Computed values

Pt2Al3 (P-3m1), Fe substituting for Al (6-fold site), 1 in 18 | PET-OMat-S (machine-learned potential) | energy of substitution: 1.93 eV
BeZnTe2 (I-42d), (110) surface, 6.2 Å film | WC | electron affinity: 3.62 eV
BaSr2Mn2Si4O14 (C2, no. 5), neutral Mn vacancy (V_Mn) (4-fold site), relative to the pure elements, supercell of 46 atoms | r²SCAN | formation energy: 7.50 eV
ordered SnSe1.5Te0.5 (Pm, no. 6), Al at the Sn position (Al_Sn) (next to 5 Se and 1 Te), 1 in every 8 substituted | vdW-DF-C09 | calculated gap between the highest occupied and lowest unoccupied levels: 0.000 eV
VCr2(001) slab (I4/mmm, no. 139), 4.3-Å-thick slab | PBEsol+SOC (remark: doubtful) | average DOS within approximately ±0.2 eV of the Fermi level: 1.335 states/eV per atom | maximum atom-resolved spin moment: 1.942 μB | largest orbital moment magnitude on any atom: 0.014 μB
Hf4Zr3C2N5 (Cm, no. 8) | optPBE-vdW | average DOS within approximately ±0.4 eV of the Fermi level: 0.279 states/eV per atom
LaCuAs (Cmcm, no. 63) | GGA-PBEsol | cell volume per atom: 20.8 Å³/atom
Ti3Ni2AgAl15 (Cm, no. 8) | LDA | average DOS within approximately ±0.4 eV of the Fermi level: 0.519 states/eV per atom
La2Cr2C3 (C2/m, no. 12), Cu at the Cr position (Cu_Cr), 1 in every 8 substituted | HSE06 | average DOS within approximately ±0.4 eV of the Fermi level: 0.421 states/eV per atom
gupeiite (triiron silicide), Cu at the Si position (Cu_Si), 1 in every 8 substituted | GGA-PBEsol | average DOS within approximately ±0.4 eV of the Fermi level: 0.987 states/eV per atom | spin polarization P close to the Fermi level: 12.04 % | net spin magnetic moment per cell: 39.78 μB | maximum atom-resolved spin moment: 2.470 μB
LaCoC(001) slab (P2_1/c, no. 14), 11.1-Å-thick slab | GGA-PBEsol | work function: 2.85 eV
Ta4MoS3Se7 (Cm, no. 8) | BEEF-vdW | average DOS within approximately ±0.4 eV of the Fermi level: 0.550 states/eV per atom